DFT results

crystal; symmetry; system; method; remark; result
4H-SiC; P63mc; Ga on Si's site next to interstitial C; r²SCAN; -; "transition level above valence band (+1/0) 1.23 eV; transition level above valence band (0/-1) 1.68 eV"
caesium lithium sulphate; Pnma, orthorhombic; vacancy on the cesium sublattice; r2SCAN with HSE06 band edges; "further charges may be stable; The perfect crystal gains by a distortion that a defect or a carrier set off in another calculation, so it is probably unstable at 0 K, and these numbers are for the undistorted form"; "transition level above valence band (0/-1) 1.71 eV; transition level below conduction band (0/-1) 5.42 eV"
ordered Hf0.5Zr0.5O2; Pc, monoclinic; strontium-tungsten pair (Sr_{Hf}–W_{Hf}), alloy with ordered site occupancy; r²SCAN; "the host may rearrange around Sr_Hf–W_Hf(+3); the host may rearrange around Sr_Hf–W_Hf(+2)"; transition level above valence band (+3/+2) -0.20 eV
ordered CuInTe1.5S0.5; C2, monoclinic; tin on the indium site; r2SCAN+rVV10 with HSE06 band edges; -; "transition level above valence band (+1/0) 0.69 eV; transition level below conduction band (+1/0) 0.30 eV; transition level above valence band (0/-1) 0.84 eV; transition level below conduction band (0/-1) 0.15 eV"
stannite copper cadmium tin selenide; I-42m, tetragonal; magnesium on the copper site; HSE06; further charges may be stable; "transition level above valence band (+1/0) 0.61 eV; transition level below conduction band (+1/0) 0.00 eV"
germanium disulphide; P42/nmc, tetragonal; vacancy on the sulfur sublattice; HSE06; -; "transition level above valence band (0/-1) 1.61 eV; transition level below conduction band (0/-1) 0.65 eV"
Ba1 O7 Si2 Zn2; Cmcm, orthorhombic; vacancy on the silicon sublattice; HSE06; -; "transition level above valence band (+2/+1) 1.12 eV; transition level below conduction band (+2/+1) 4.15 eV; transition level above valence band (+1/0) 1.70 eV; transition level below conduction band (+1/0) 3.57 eV; transition level above valence band (0/-2) 2.87 eV; transition level below conduction band (0/-2) 2.40 eV"
fluoborite (Mg3(BO3)F3); -; vacancy on the oxygen sublattice; HSE06; further charges may be stable; "transition level above valence band (-1/-2) 6.93 eV; transition level below conduction band (-1/-2) 0.66 eV"
monoclinic HfO2; P21/c; Ti on Hf's site next to a vacancy of Hf; PBE0; "Ti_Hf–v_Hf(-4) may not be converged; some electrons of Ti_Hf–v_Hf(-5) may be the host's own; Ti_Hf–v_Hf(-5) may not be converged; Ti_Hf–v_Hf can rearrange into a lower defect"; transition level above valence band (-4/-5) 5.37 eV
As1 Cu1 Ga2 Se2; I-4m2, tetragonal; vacancy on the gallium sublattice; r2SCAN with HSE06 band edges; further charges may be stable; "transition level above valence band (-1/-2) 0.24 eV; transition level below conduction band (-1/-2) 0.65 eV; transition level above valence band (-2/-3) 0.59 eV; transition level below conduction band (-2/-3) 0.30 eV"
hexagonal lanthanum(III) oxide; -; carbon on the lanthanum site; r²SCAN; "C_La(-5) may not be converged; C_La can rearrange into a lower defect; the host may rearrange around C_La(-5); the host may rearrange around C_La(-4)"; transition level above valence band (-4/-5) 3.90 eV
Cu2CdSiTeSe3; Cm; F on Te's site; HSE06; -; "transition level above valence band (+1/0) 1.36 eV; transition level below conduction band (+1/0) 0.01 eV"
Ag1 La3 Se7 Si1; P63, hexagonal; silver-on-lanthanum antisite; HSE06; -; "transition level above valence band (0/-1) 0.36 eV; transition level below conduction band (0/-1) 2.00 eV; transition level above valence band (-1/-2) 0.78 eV; transition level below conduction band (-1/-2) 1.58 eV"
Bi1 O19 Ta7; P-6c2, hexagonal; bismuth self-interstitial; r2SCAN with HSE06 band edges; further charges may be stable; "transition level above valence band (+3/+1) 3.37 eV; transition level below conduction band (+3/+1) 1.05 eV; transition level above valence band (+1/0) 3.58 eV; transition level below conduction band (+1/0) 0.83 eV; transition level above valence band (0/-1) 3.85 eV; transition level below conduction band (0/-1) 0.57 eV"
CuAu-ordered Ga0.5Al0.5As; P-4m2, tetragonal; arsenic self-interstitial; HSE06; -; "transition level above valence band (+3/+1) 0.14 eV; transition level below conduction band (+3/+1) 1.70 eV; transition level above valence band (+1/0) 0.46 eV; transition level below conduction band (+1/0) 1.38 eV; transition level above valence band (0/-1) 0.84 eV; transition level below conduction band (0/-1) 1.01 eV"
olivine-type Mg2GeS4; -; aluminum on the germanium site; r2SCAN with HSE06 band edges; -; "transition level above valence band (0/-1) 0.74 eV; transition level below conduction band (0/-1) 2.76 eV"
Ge1 Hf3 O8; P-43m, cubic; germanium self-interstitial; HSE06; -; "transition level above valence band (-1/-2) 4.21 eV; transition level below conduction band (-1/-2) 1.89 eV"
B2 C1 S1; I-42d, tetragonal; aluminum on the carbon site; HSE06; -; "transition level above valence band (+2/+1) 0.08 eV; transition level below conduction band (+2/+1) 2.14 eV; transition level above valence band (+1/0) 0.66 eV; transition level below conduction band (+1/0) 1.56 eV; transition level above valence band (0/-1) 1.28 eV; transition level below conduction band (0/-1) 0.94 eV"
cubic caesium potassium antimonide; -; tellurium on the antimony site; HSE06; further charges may be stable; "transition level above valence band (+1/0) 1.76 eV; transition level below conduction band (+1/0) 0.01 eV"
Cu1 Ga1 La2 Se5; Cmc21, orthorhombic; vacancy on the gallium sublattice; r2SCAN+rVV10 with HSE06 band edges; further charges may be stable; "transition level above valence band (+1/-1) 0.38 eV; transition level below conduction band (+1/-1) 1.02 eV; transition level above valence band (-1/-3) 0.83 eV; transition level below conduction band (-1/-3) 0.57 eV"
ordered Hg0.5Cd0.5Te; P-4m2, tetragonal; hydrogen interstitial; r2SCAN+rVV10 with HSE06 band edges; -; "transition level above valence band (+1/0) 0.72 eV; transition level below conduction band (+1/0) 0.00 eV"
Ge1 O8 Y4; Pnma, orthorhombic; vacancy on the germanium sublattice; HSE06; -; "transition level above valence band (+2/0) 0.73 eV; transition level below conduction band (+2/0) 4.27 eV; transition level above valence band (0/-2) 1.74 eV; transition level below conduction band (0/-2) 3.27 eV; transition level above valence band (-2/-4) 2.51 eV; transition level below conduction band (-2/-4) 2.50 eV"
SrGa2O4; P21/c; Mg on Ga's site, site 4e at 0.4 0.63 0.59; HSE06; further charges may be stable; "transition level above valence band (+1/-1) 1.14 eV; transition level below conduction band (+1/-1) 3.43 eV"
strontium vanadate fluoride; P63/m, hexagonal; fluorine-on-oxygen antisite, 12i site at (0.09, 0.34, 0.57); HSE06; -; "transition level above valence band (+1/0) 3.40 eV; transition level below conduction band (+1/0) 2.26 eV"
γ-orthorhombic elemental boron; -; boron self-interstitial; DD-RSH-CAM; further charges may be stable; "transition level above valence band (+3/+1) 0.34 eV; transition level below conduction band (+3/+1) 1.77 eV; transition level above valence band (+1/0) 2.07 eV; transition level below conduction band (+1/0) 0.04 eV"
Ag2 Mg1 S4 Si1; I-4, tetragonal; phosphorus on the silicon site; HSE06; further charges may be stable; "transition level above valence band (+1/-1) 2.29 eV; transition level below conduction band (+1/-1) 0.64 eV"
beta-beryllium monoxide; -; carbon on the oxygen site; r2SCAN with HSE06 band edges; -; "transition level above valence band (+1/0) 2.79 eV; transition level below conduction band (+1/0) 6.35 eV; transition level above valence band (0/-1) 4.37 eV; transition level below conduction band (0/-1) 4.77 eV; transition level above valence band (-1/-2) 5.04 eV; transition level below conduction band (-1/-2) 4.10 eV"
M-type yttrium orthotantalate; -; vacancy on the oxygen sublattice, Wyck. 8f, x/a = 0.24, y/b = 0.47, z/c = 0.21; DD-RSH-CAM; -; "transition level above valence band (+2/+1) 4.23 eV; transition level below conduction band (+2/+1) 2.75 eV; transition level above valence band (+1/0) 4.66 eV; transition level below conduction band (+1/0) 2.32 eV; transition level above valence band (0/-1) 5.99 eV; transition level below conduction band (0/-1) 1.00 eV"
hafnium(IV) silicate; I41/amd, tetragonal; zirconium on the silicon site; HSE06; -; "transition level above valence band (0/-2) 6.55 eV; transition level below conduction band (0/-2) 0.68 eV; transition level above valence band (-2/-3) 7.04 eV; transition level below conduction band (-2/-3) 0.19 eV"
Pt2 S6 Sn1; C2/m, monoclinic; sulfur-on-tin antisite; HSE06; further charges may be stable; "transition level above valence band (+1/0) 0.43 eV; transition level below conduction band (+1/0) 1.49 eV"
Ge3 O8 Sr2; C2/m, monoclinic; antimony on the germanium site, 4h position, fractional coordinates 0, 0.26, 0.5; DD-RSH-CAM; -; "transition level above valence band (+1/-1) 5.38 eV; transition level below conduction band (+1/-1) 1.09 eV"
InGaZnO4; P2/m; Li on Zn's site next to a vacancy of Ga, an ordered alloy; PBE0; "Li_Zn–v_Ga(-3) can rearrange into a lower defect; Li_Zn–v_Ga(-4) can rearrange into a lower defect; Li_Zn–v_Ga(-4) may not be converged; Li_Zn–v_Ga can rearrange into a lower defect"; transition level above valence band (-3/-4) 2.82 eV